Simulation summary

formula	symmetry	system	method	E_vac − EF [eV]
ScSi	Pnma	(100) surface, ending in Sc over Si	r2SCAN meta-GGA	2.32
Ba2Ca3Mg2	Cmmm	(010) surface, ending in Ba over Mg	r2SCAN meta-GGA	2.47
Cr3Co	Pm-3n	(111) surface, ending in 3 Cr over Co	r2SCAN meta-GGA	3.94
ScHf4N5	R-3m	(10-11) surface, ending in half a plane of Sc over N	r2SCAN meta-GGA	3.44